Calculated properties

Q: What does transition-state theory on RPBE//r²SCAN+rVV10 give for the etch step (*O)3Si(NH2) + H2O(g) → (*O)3Si(OH) + NH3(g) (H2O replacing NH2) on (101) face of α-cristobalite SiO2 carrying 4.9 NH2 per nm² (1.63 nm² cell) (remark: r2SCAN+rVV10 missed its lab check on barriers; the surface is metastable, as it has a lower form)?
A: The log₁₀[r(1 Torr, 25 °C)/s⁻¹] for reaction from the gas phase (r per free site) is -19.4, the log₁₀[r(1 Torr, 250 °C)/s⁻¹] for reaction from the gas phase (r per free site) is -10.4, the log₁₀[r(1 Torr, 600 °C)/s⁻¹] for reaction from the gas phase (r per free site) is -5.5 and the base-10 logarithm of the first-order rate constant in s⁻¹ for reaction of the adsorbed reactant at 25 °C is -11.7.

Q: What does transition-state theory on RPBE//r²SCAN+rVV10 give for the etch step H2O2(g) → H2O (near the surface, with no covalent bond to it) + O (on the site's neighbour Si and a further Si), with the surface's Si-Si parted (the first reaction of H2O2 near the C-Si back bond of (*Si)2(*SiH)CH; C in place of the reacting Si atom) on Si(100)(2×1) with two H atoms per dimer (one on each Si) (1.18 nm² cell) (remark: r2SCAN+rVV10 missed its lab check on barriers; another bond may react more easily)?
A: The log₁₀[r(1 Torr, 25 °C)/s⁻¹] for reaction from the gas phase (r per free site) is -8.8, the log₁₀[r(1 Torr, 250 °C)/s⁻¹] for reaction from the gas phase (r per free site) is -3.9 and the log₁₀[r(1 Torr, 600 °C)/s⁻¹] for reaction from the gas phase (r per free site) is -1.1.

Q: What does transition-state theory on HSE06-D3(BJ)//r²SCAN+rVV10 give for the etch step Cl2(g) → Cl (on a further Ge) + Cl (on the site's own Ge), with the surface's Ge-Ge and Ge-Ge parted, and Ge-H formed (the first reaction of Cl2 near the Ge-Ge chain bond of (*Ge)(*GeH)2GeH) on H-terminated Ge(110) (one H per surface Ge atom) (1.36 nm² cell) (remark: r2SCAN+rVV10 missed its lab check on barriers; a lower path may exist; another bond may react more easily)?
A: The log₁₀[r(1 Torr, 25 °C)/s⁻¹] for reaction from the gas phase (r per free site) is -10.5, the log₁₀[r(1 Torr, 250 °C)/s⁻¹] for reaction from the gas phase (r per free site) is -4.4, the log₁₀[r(1 Torr, 600 °C)/s⁻¹] for reaction from the gas phase (r per free site) is -1.1, the base-10 logarithm of the first-order rate constant in s⁻¹ for reaction of the adsorbed reactant at 25 °C is -3.7 and the base-10 logarithm of the first-order rate constant in s⁻¹ for reaction of the adsorbed reactant at 250 °C is 3.5.

Task: estimate the transition-state theory on rev-vdW-DF2//r²SCAN+rVV10 result for the reaction OH* + AcOH → OAc* + H2O (surface group's replacement) on hydroxylated rutile SnO2(110) with 4.7 on-top OH and 4.7 bridging OH per square nanometre (1.29 nm² cell) (remark: not checked against measurements; sensitive to the slab's thickness).
Answer: log10 of the gas-surface reaction rate in s⁻¹ per free site at a reactant gas pressure of 1 Torr and 100 °C -4.2, log10 of the gas-surface reaction rate in s⁻¹ per free site at a reactant gas pressure of 1 Torr and 200 °C -3.4, log10 of the gas-surface reaction rate in s⁻¹ per free site at a reactant gas pressure of 1 Torr and 300 °C -2.9, log10 of the gas-surface reaction rate in s⁻¹ per free site at a reactant gas pressure of 1 Torr and 400 °C -2.5, log₁₀ of the first-order rate constant for reaction from the adsorbed state, in s⁻¹, at 100 °C -0.4 and log₁₀ of the first-order rate constant for reaction from the adsorbed state, in s⁻¹, at 200 °C 2.1

Task: estimate the transition-state theory on RPBE//r²SCAN+rVV10 result for the etch step (*N)2(*NH)SiCl + H2O(g) → (*N)2(*NH)Si(OH) + HCl(g) (H2O replacing Cl) on β-Si3N4(0001) with 6.0 × 10¹⁴ NH2/cm² and 6.0 × 10¹⁴ NH/cm² (1.50 nm² cell) (remark: r2SCAN+rVV10 missed its lab check on barriers; the saddle may be that of another motion).
Answer: log₁₀[r(1 Torr, 25 °C)/s⁻¹] for reaction from the gas phase (r per free site) -19.6, log₁₀[r(1 Torr, 250 °C)/s⁻¹] for reaction from the gas phase (r per free site) -9.6 and log₁₀[r(1 Torr, 600 °C)/s⁻¹] for reaction from the gas phase (r per free site) -4.2

Task: estimate the transition-state theory on r²SCAN+rVV10 result for the reaction H2(g) + Cl* → H* + HCl(g) (exchange with a surface group; the molecule's H atom bonds to the surface group's Cl atom, and the rest of the molecule stays on the surface) at a surface In atom on otherwise clean InP(001) with the (2×4) mixed-dimer reconstruction (a neighbouring P bears H, 2.77 nm² cell) (remark: not checked against measurements).
Answer: log10 of the gas-surface reaction rate in s⁻¹ per free site at a reactant gas pressure of 1 Torr and 400 °C -5.9, log10 of the gas-surface reaction rate in s⁻¹ per free site at a reactant gas pressure of 1 Torr and 550 °C -4.1 and log10 of the gas-surface reaction rate in s⁻¹ per free site at a reactant gas pressure of 1 Torr and 700 °C -2.8

Task: estimate the transition-state theory on HSE06-D3(BJ)//r²SCAN+rVV10 result for the reaction O-Ta(NtBu)(NEt2)2* + H2O → O-Ta(NtBu)(NEt2)(OH)* + HNEt2 (co-reactant's ligand exchange; following O-H* + Ta(NtBu)(NEt2)3 → O-Ta(NtBu)(NEt2)2* + HNEt2; the grafted Ta is bonded to one O and two OH of the surface) on hydroxylated α-Al2O3(0001) surface bearing 15.3 bridging OH per nm² (1.37 nm² cell) (remark: r2SCAN+rVV10 missed its lab check on barriers; a higher saddle may lie on the way; a lower path may exist).
Answer: log10 of the pseudo-first-order rate constant (s⁻¹) for reaction of a free site with the gas at 1 Torr and 100 °C -7.4, log10 of the pseudo-first-order rate constant (s⁻¹) for reaction of a free site with the gas at 1 Torr and 200 °C -5.4, log10 of the pseudo-first-order rate constant (s⁻¹) for reaction of a free site with the gas at 1 Torr and 300 °C -4.1, log10 of the pseudo-first-order rate constant (s⁻¹) for reaction of a free site with the gas at 1 Torr and 400 °C -3.2, log10 of the first-order rate constant in s⁻¹ for barrier crossing from the adsorbed state at 100 °C -5.8 and log10 of the first-order rate constant in s⁻¹ for barrier crossing from the adsorbed state at 200 °C -2.0

Task: estimate the transition-state theory on r²SCAN+rVV10 result for the reaction In(CH3)3(g) + NH2* → NH(In(CH3)2)* + CH4(g) (exchange with a surface group; the two bonds swap partners) at a surface Al atom on AlN(0001) surface with spectator H adatoms away from the reaction site (H on three top atoms in four, a neighbouring Al bears H, 1.00 nm² cell) (remark: not checked against measurements; a lower path may exist; other bonds change too; the surface rearranged as it relaxed).
Answer: log10 of the gas-surface reaction rate in s⁻¹ per free site at a reactant gas pressure of 1 Torr and 1100 °C -0.2, log10 of the gas-surface reaction rate in s⁻¹ per free site at a reactant gas pressure of 1 Torr and 1350 °C 0.0 and log10 of the gas-surface reaction rate in s⁻¹ per free site at a reactant gas pressure of 1 Torr and 1600 °C 0.2